compound, space group, system, method, remark, average electron effective mass [m0]
GaLiSiO₄, C2/m, at 8 GPa, DFT-PBEsol, -, 0.42
Ga4TeSeS2, P3m1, -, PBE+D3(BJ), -, 0.14
Ni₃Pd₃Rb₄S₈, C2, -1% biaxial strain in the (001) plane, DFT-PBE, doubtful, 1.07
HfZrSr₂O₆, Amm2, -, DFT-PBEsol, -, 0.59
orthorhombic tin selenide, Pnma, -, LDA (VWN), -, 0.14
Hf₂CaBaO₆, P4/mmm, at 5 GPa, revPBE, -, 0.49
CuRb₅Se₃, P-62m, -, DFT-PBE, -, 0.23
GeSi2N4, Imma, -, DFT-r2SCAN, -, 0.32